Calculations on the gas-phase reaction Al(CH3)3 + cyclo[CH2SiH2CH2SiH2] → Al(CH2SiH2CH2SiH2CH3)(CH3)2 (second reactant: a molecular model of a carbosilane ring of two Si; surface modeled: a low-k organosilicate) with ωB97M-V//ωB97X-D3(BJ) (remark: not checked against measurements) yield a 298 K activation enthalpy for the singlet channel measured from the separated-reactant asymptote of 88.3 kJ/mol. With ωB97M-V//PBE0-D3(BJ), we obtain for the gas-phase reaction Al(C2H5)2Br → AlH(C2H5)Br + C2H4 (remark: this method missed its lab check on main-group barriers) an Eyring activation enthalpy at 298 K (single step) of 138.7 kJ/mol. With r²SCAN-D4//PBE0-D3(BJ), we obtain for the gas-phase reaction VCl4 + NH3 → VCl3(NH2) + HCl (remark: not checked against measurements; the barrier from the reactants' complex may be much higher) a ΔH‡ (298 K), one step, relative to separated reactants of 55.5 kJ/mol. Calculations on the gas-phase abstraction Ru(cymene)(tmm) + OH → Ru(cyclo[C(CH(CH3)2)CHCHC(CH2)CHCH])(tmm) + H2O (cymene: p-cymene, tmm: trimethylenemethane) with ωB97M-V//ωB97X-D3(BJ) (remark: this method missed its lab check on activation energies) yield an enthalpy of activation at 298 K (doublet pathway, from separated reactants) of -40.9 kJ/mol. Calculations on the gas-phase addition WO2Cl2 + CH4 → W(CH3O)(OH)Cl2 with PW6B95-D3(BJ)//ωB97X-D3(BJ) (remark: not checked against measurements; strong spin-orbit coupling is left out) yield a 298 K activation enthalpy for the singlet channel measured from the separated-reactant asymptote of 374.6 kJ/mol. Calculations on the gas-phase reaction RhCp(CO)2 + H2 → RhH(CO)2 + CpH with ωB97M(2)//PBE0-D3(BJ) (remark: not checked against measurements; the saddle lies below the separated products; oxidative addition wasn't searched) yield a ΔH‡ (298 K), one step, relative to separated reactants of 165.6 kJ/mol. With PBE0-D3(BJ)//ωB97X-D3(BJ), we obtain for the gas-phase ligand exchange via proton transfer RhCl(CO)2 + (CH3)2NNH2 → Rh(CH3N(CH3)NH)(CO)2 + HCl (remark: the same calculation in ωB97M-V missed its lab check on activation energies; the saddle lies below the separated products) a 298 K activation enthalpy for the singlet channel measured from the separated-reactant asymptote of -54.6 kJ/mol. With ωB97M-V//PBE0-D3(BJ), we obtain for the gas-phase reaction Co(MeCp)(CO)2 + NH3 → Co(NH2)(CO)2 + MeCpH (remark: not checked against measurements; the products need a change of spin; the barrier from the reactants' complex may be much higher) a ΔH‡ (298 K), one step, relative to separated reactants of 190.6 kJ/mol, an activation Gibbs energy ΔG‡ at 298 K and 1 bar for a single step, with separated reactants as the zero of energy of 235 kJ/mol, an activation Gibbs energy ΔG‡ at 500 K and 1 bar for a single step, with separated reactants as the zero of energy of 266 kJ/mol and an activation Gibbs energy ΔG‡ at 700 K and 1 bar for a single step, with separated reactants as the zero of energy of 297 kJ/mol. With r²SCAN-D4//ωB97X-D3(BJ), we obtain for the gas-phase reaction SiCl3(CH2CH2CH3) + cyclo[CH2SiH2CH2SiH2] → SiCl2(CH2CH2CH3)(CH2SiH2CH2SiH2Cl) (second reactant: a molecular model of a carbosilane ring of two Si; surface modeled: a low-k organosilicate) (remark: not checked against measurements) a 298 K activation enthalpy for the singlet channel measured from the separated-reactant asymptote of 176.9 kJ/mol. Calculations on the gas-phase reaction BMe2(tBu) → BHMe2 + Me2C=CH2 with PBE0-D3(BJ) (remark: the same calculation in ωB97M-V missed its lab check) yield a one-step enthalpy of the transition state relative to the reactants at 298 K of 125.7 kJ/mol and an entropy of activation at 298 K and 1 bar (one step) of -31 J/(mol K). With CCSD(T)//PBE0-D3(BJ), we obtain for the gas-phase reaction Zn(OMe)2 + NH3 → Zn(NH2)(OMe) + MeOH (remark: not checked against measurements; the saddle lies below the separated products; the reactants first form a complex; the barrier from the reactants' complex may be much higher) a ΔH‡ (298 K), one step, relative to separated reactants of -15.2 kJ/mol. Calculations on the gas-phase reaction SiCl3(CH2CH2CH3) + Si(OH)(CH3)(OSiH3)2 → Si(CH3)(OSiH3)2(OSiCl2(CH2CH2CH3)) + HCl (second reactant: a molecular model of a silanol beside a methyl; surface modeled: a low-k organosilicate) with ωB97M-V//ωB97X-D3(BJ) (remark: not checked against measurements; part of the path wasn't followed, so the barrier may be higher) yield a 298 K activation enthalpy for the singlet channel measured from the separated-reactant asymptote of 42.0 kJ/mol. Calculations on the gas-phase reaction SiH3F → SiHF + H2 with RPBE//PBE0-D3(BJ) (remark: the same calculation in ωB97M-V missed its lab check on main-group barriers) yield an Eyring activation enthalpy at 298 K (single step) of 241.4 kJ/mol. Calculations on the gas-phase reaction Al(N(CH3)2)2(CH3O) → AlH(N(CH3)2)(CH3O) + CH3NCH2 with RPBE//PBE0-D3(BJ) (remark: the same calculation in ωB97M-V missed its lab check on main-group barriers) yield an Eyring activation enthalpy at 298 K (single step) of 154.2 kJ/mol. Calculations on the gas-phase reaction Sc(OEt)3 → Sc(OH)(OEt)2 + C2H4 with ωB97M-V//PBE0-D3(BJ) (remark: not checked against measurements) yield a one-step enthalpy of the transition state relative to the reactants at 298 K of 276.7 kJ/mol, a Gibbs free energy of activation at 298 K and 1 bar (one step) of 277 kJ/mol, a Gibbs free energy of activation at 500 K and 1 bar (one step) of 277 kJ/mol and a Gibbs free energy of activation at 700 K and 1 bar (one step) of 276 kJ/mol. With ωB97M-V//ωB97X-D3(BJ), we obtain for gas-phase ligand exchange between SiCl(CH3)3 and BH3 to form SiH(CH3)3 and BH2Cl (remark: not checked against measurements) a 298 K activation enthalpy for the singlet channel measured from the separated-reactant asymptote of 48.4 kJ/mol. Calculations on the gas-phase abstraction TaH3Cp2 + H → TaH2Cp2 + H2 with r²SCAN-D4//ωB97X-D3(BJ) (remark: the same calculation in ωB97M-V missed its lab check on activation energies; strong spin-orbit coupling is left out) yield an enthalpy of activation at 298 K (doublet pathway, from separated reactants) of -14.5 kJ/mol. With r²SCAN-D4//ωB97X-D3(BJ), we obtain for gas-phase silyl group transfer between SiH3I and SiH4 producing Si2H6 and HI (remark: not checked against measurements) a 298 K activation enthalpy for the singlet channel measured from the separated-reactant asymptote of 190.3 kJ/mol. Calculations on gas-phase silyl group transfer between In(CH3)3 and SiHCl3 producing In(SiCl3)(CH3)2 and CH4 with r²SCAN-D4//ωB97X-D3(BJ) (remark: not checked against measurements) yield a 298 K activation enthalpy for the singlet channel measured from the separated-reactant asymptote of 106.8 kJ/mol. Calculations on the gas-phase reaction SiH2(NMe2)2 + NH3 → SiH(NH2)(NMe2)2 + H2 with ωB97M-V//PBE0-D3(BJ) (remark: not checked against measurements; the barrier from the reactants' complex may be much higher) yield a ΔH‡ (298 K), one step, relative to separated reactants of 142.6 kJ/mol, an activation Gibbs energy ΔG‡ at 298 K and 1 bar for a single step, with separated reactants as the zero of energy of 192 kJ/mol, an activation Gibbs energy ΔG‡ at 500 K and 1 bar for a single step, with separated reactants as the zero of energy of 225 kJ/mol and an activation Gibbs energy ΔG‡ at 700 K and 1 bar for a single step, with separated reactants as the zero of energy of 259 kJ/mol. Calculations on the gas-phase reaction Ni(Me-amd)2 → Ni(CH3NC(CH3)NCH2) + HMe-amd (HMe-amd: N,N'-dimethylacetamidine, Me-amd: N,N'-dimethylacetamidinate) with ωB97M(2)//PBE0-D3(BJ) (remark: the same calculation in ωB97M-V missed its lab check on main-group barriers; the saddle lies below the separated products; a bond opens before this saddle, over an unknown barrier) yield an Eyring activation enthalpy at 298 K (single step) of 191.3 kJ/mol. Calculations on the gas-phase abstraction Rh(acac)(cod) + H → Rh(CH3C(O)CHC(CH2)O)(cod) + H2 (acac: acetylacetonate, cod: 1,5-cyclooctadiene) with ωB97M-V//ωB97X-D3(BJ) (remark: this method missed its lab check on activation energies) yield an enthalpy of activation at 298 K (doublet pathway, from separated reactants) of 29.3 kJ/mol. With CCSD(T)//ωB97X-D3(BJ), we obtain for vapor-phase H2O addition to RuO4 producing RuO3(OH)2 (remark: not checked against measurements; its basis overbinds saddles with such heavy atoms, so the barrier is probably too low) a 298 K activation enthalpy for the singlet channel measured from the separated-reactant asymptote of 125.3 kJ/mol. With ωB97M-V//ωB97X-D3(BJ), we obtain for gas-phase ligand exchange between TiBr4 and Si2H6 to form TiHBr3 and SiH3SiH2Br (remark: not checked against measurements) a 298 K activation enthalpy for the singlet channel measured from the separated-reactant asymptote of 115.1 kJ/mol. Calculations on the gas-phase reaction HfEt(OMe)3 → HfH(OMe)3 + C2H4 with r²SCAN-D4//PBE0-D3(BJ) (remark: not checked against measurements) yield a one-step enthalpy of the transition state relative to the reactants at 298 K of 139.5 kJ/mol. Calculations on gas-phase ligand exchange between MoCl4 and SiH(CH3)3 to form MoHCl3 and SiCl(CH3)3 with PW6B95-D3(BJ)//ωB97X-D3(BJ) (remark: not checked against measurements) yield an enthalpy barrier at 298 K with respect to the free reactants on the triplet potential energy surface of 63.2 kJ/mol. Calculations on the gas-phase reaction AlCl3 + HF → AlFCl2 + HCl with CCSD(T)//PBE0-D3(BJ) (remark: not checked against measurements; the saddle lies below the separated products; the reactants first form a complex; the barrier from the reactants' complex may be much higher) yield a ΔH‡ (298 K), one step, relative to separated reactants of -35.8 kJ/mol. Calculations on the gas-phase reaction TiCp2Et2 → TiCp2HEt + C2H4 with r²SCAN-D4//PBE0-D3(BJ) (remark: not checked against measurements) yield a one-step enthalpy of the transition state relative to the reactants at 298 K of 130.1 kJ/mol. With ωB97M(2)//PBE0-D3(BJ), we obtain for the gas-phase reaction Sb(OtBu)3 → Sb(OH)(OtBu)2 + Me2C=CH2 (remark: not checked against measurements) a one-step enthalpy of the transition state relative to the reactants at 298 K of 226.4 kJ/mol. Calculations on the gas-phase reaction SeHPh → Se + C6H6 with ωB97M(2)//PBE0-D3(BJ) (remark: not checked against measurements; the program warned about an electronic state; the products need a change of spin) yield a one-step enthalpy of the transition state relative to the reactants at 298 K of 193.6 kJ/mol. With rev-vdW-DF2//PBE0-D3(BJ), we obtain for the gas-phase reaction Mo((CH3)3CN)2(N(CH3)2)2 → Mo((CH3)3CN)2(CH3NCH2) + HN(CH3)2 (remark: the same calculation in ωB97M-V missed its lab check on main-group barriers; the saddle lies below the separated products) an Eyring activation enthalpy at 298 K (single step) of 151.1 kJ/mol. With rev-vdW-DF2//PBE0-D3(BJ), we obtain for the gas-phase reaction cyclo[CH(SiH3)CHCHCHCH] → CpH + SiH2 (remark: the same calculation in ωB97M-V missed its lab check on main-group barriers) an Eyring activation enthalpy at 298 K (single step) of 244.4 kJ/mol.